Simulation summary

NbCoSn (F-43m, cubic), under biaxial strain of -1.5% in the (001) plane | PBEsol | strain energy 9.218 meV atom⁻¹ | mean in-plane stress σ∥ (positive = tensile) -5.650 GPa
hieratite (potassium silicofluoride), under uniaxial strain of +1.6% in the [001] direction | PBE+D3 | strain energy -0.144 meV atom⁻¹ | uniaxial stress (tension positive) 0.368 GPa